Simulation summary

We ran r2SCAN on the (011) surface of orthorhombic CaHfO3 in Pnma and found that its surface energy per unit area is 1.8 J/m².